Compound; Space group; System; Theory; Remark; Work function φ [eV]; experiment
MoOS; P4/nmm; two-dimensional crystal, 2 layers thick; PBE+D3(BJ); -; 5.13; -
Pt2GeSi(010) slab; P21/m; 7.4-Å-thick slab; DFT (LDA); -; 5.00; -
Hf2Ge(101) slab; I4/mcm; 8.2-Å-thick slab; DFT-PBEsol; -; 3.63; -
HfSi2; -; (110) film, about 11 Å thick; DFT-PBEsol; -; 3.39; -
Mn2P2SeS5; -; two-dimensional crystal; DFT-PBE; "not the ground state; doubtful"; 5.03; -
stage-1 LiC6(10-10) slab; -; 14.9-Å-thick slab; DFT-r2SCAN; -; 5.64; -
niobium monoarsenide (NbAs); I41md; (100) surface, 8.6-Å-thick slab; DFT-HSE06; -; 4.82; -
B20 NiSi; P213; (001) surface, 4.5 Å film; DFT (LDA); -; 4.90; NiSi (Pnma): work function 4.82 eV